Calculated properties

DD-RSH-CAM predicts that Zr on the Al site in CuAu-I Ga0.5Al0.5As (ordered alloy) (remark: this method missed its lab check) has a highest stable charge state of 1 e.
DD-RSH-CAM predicts that a substitutional Fe dopant in cubic diamond (carbon) (remark: this method missed its lab check) has a highest stable charge state of 1 e and a lowest stable net charge of -1 e.
hybrid DFT (HSE06) gives Si on the As site in GaAs (gallium arsenide) (remark: not checked against measurements) a highest stable charge state of 0.00 e and a lowest stable net charge of -1 e.
hybrid DFT (HSE06) predicts that C on Sb's site in AlSb (F-43m) (remark: not checked against measurements) has a highest stable charge state of 0.00 e and a lowest stable net charge of -1 e.
r2SCAN with HSE06 band edges gives a substitutional Rh dopant in Si (silicon) a highest stable charge state of 1 e.
DD-RSH-CAM predicts that P on O's site in cubic Sc2O3 (Ia-3) (remark: a further charge may be stable; this method missed its lab check) has a highest stable charge state of 5 e and a lowest stable net charge of -1 e.
DD-RSH-CAM gives B on the Sb site in GaSb (gallium antimonide) (remark: a further charge may be stable) a highest stable charge state of 0.00 e and a lowest stable net charge of -2 e.
hybrid DFT (HSE06) predicts that Zr on Y's site in rhombohedral YOF (R-3m) (remark: a further charge may be stable; this method missed its lab check) has a highest stable charge state of 1 e.
hybrid DFT (HSE06) gives Ru on the Si site in zinc-blende Ge0.5Si0.5 (remark: a further charge may be stable; a charge may not be stable) a highest stable charge state of 0.00 e and a lowest stable net charge of -1 e.
r2SCAN with HSE06 band edges predicts that Cl on the O site in cubic strontium titanate (remark: a further charge may be stable; this method missed its lab check) has a highest stable charge state of 1 e and a lowest stable net charge of 0.00 e.
DD-RSH-CAM predicts that interstitial H in Aurivillius-phase SrBi2Ta2O9 (Cmc21) (remark: a lower state may be missing; this method missed its lab check) has a highest stable charge state of 1 e and a lowest stable net charge of -1 e.
r2SCAN with HSE06 band edges predicts that Ca on the Hf site in tetragonal hafnium oxide (remark: a further charge may be stable) has a highest stable charge state of 0.00 e and a lowest stable net charge of -2 e.
r2SCAN with HSE06 band edges predicts that Si on the Zn site in ZnO (zinc oxide) (remark: a further charge may be stable) has a highest stable charge state of 2 e and a lowest stable net charge of 0.00 e.
hybrid DFT (HSE06) predicts that vanadium (V, which isn't a vacancy) on Ca's site in CaF2 (Fm-3m) (remark: the carriers may be the host's own; a charge may not be stable; this method missed its lab check) has a highest stable charge state of 3 e.
hybrid DFT (HSE06) gives boron adatom on a free-standing trigonal-prismatic (2H) WS2 monolayer a most positive stable charge state of 1 e and a lower end of the range of stable charges of -1 e.
hybrid DFT (HSE06) predicts that P at an interstitial site in 4H-silicon carbide (remark: a lower state may be missing; a further charge may be stable; this method missed its lab check) has a highest stable charge state of 3 e and a lowest stable net charge of -1 e.
r2SCAN with HSE06 band edges predicts that C on the In site in InN (indium nitride) (remark: a further charge may be stable; this method missed its lab check) has a highest stable charge state of 1 e and a lowest stable net charge of 0.00 e.
hybrid DFT (HSE06) predicts that N at an interstitial site in InAs (indium arsenide) (remark: a lower state may be missing; this method missed its lab check) has a highest stable charge state of 1 e and a lowest stable net charge of 0.00 e.
DD-RSH-CAM gives Co on the Ba site in tetragonal perovskite barium titanate (remark: the perfect host is probably unstable at 0 K; the carriers may be the host's own; a charge may not be stable; a further charge may be stable; this method missed its lab check) a highest stable charge state of 3 e.
r2SCAN with HSE06 band edges predicts that Er on Ge's site in GeSi3 (P-4m2) (an ordered alloy) (remark: this method missed its lab check) has a highest stable charge state of 1 e and a lowest stable net charge of -1 e.
hybrid DFT (HSE06) gives La on the Cu site in cuprite (cuprous oxide) (remark: a further charge may be stable) a highest stable charge state of 2 e and a lowest stable net charge of 0.00 e.
hybrid DFT (HSE06) predicts that As on the F site in alpha-aluminum fluoride (R-3c) (remark: a further charge may be stable) has a highest stable charge state of 4 e and a lowest stable net charge of -2 e.
r2SCAN with HSE06 band edges predicts that Cl at an interstitial site in Si2CN4 (silicon carbodiimide nitride) (Aea2) (remark: a lower state may be missing) has a highest stable charge state of 1 e and a lowest stable net charge of -1 e.
hybrid DFT (HSE06) gives interstitial Si in zinc-blende InP (F-43m) (remark: a lower state may be missing; a charge may not be stable; the guest may have taken a host atom's site; a further charge may be stable; this method missed its lab check) a highest stable charge state of 4 e.